First-principles data

Compound  System  Method  Remark  Fermi level, counted upwards from the conduction band minimum, at which the ion takes two electrons and parts into a neutral O vacancy and a distant ion (charge +1) [eV]
F occupying the oxygen site in underdense a-InGaZnO4 (ρ = 4.75 g cm⁻³)  original O-site coordination: 1 Ga + 2 Zn at 1.80, 1.91 and 2.10 Å, respectively  HISS  a learned potential made the glass; not checked against measurements; one site in one model  -0.19
substitutional fluorine impurity (F_O) in amorphous In-Ga-Zn-O of composition In:Ga:Zn = 3:2:1  O site coordinated by one Ga (1.88 Å), one Zn (1.98 Å) and two In (2.36, 2.58 Å) in the pristine host  HSE06 (relaxed in HSE06)  a learned potential made the glass; not checked against measurements; one site in one model  0.85
F-for-O substitution in amorphous In-Ga oxide with 1 In to every 2 Ga  originally four-coordinate O site, 1.85 Å to Ga, 2.12 Å to In, 2.19 Å to In, 2.21 Å to Ga  r²SCAN  a learned potential made the glass; not checked against measurements; one site in one model  0.50
substitutional fluorine impurity (F_O) in amorphous In-Ga-Zn-O of composition In:Ga:Zn = 3:1:2  O site, originally CN = 3 with r(O–Zn) = 1.93, 1.94 Å and r(O–In) = 2.05 Å  HSE06 (relaxed in HSE06)  a learned potential made the glass; not checked against measurements; one site in one model  0.68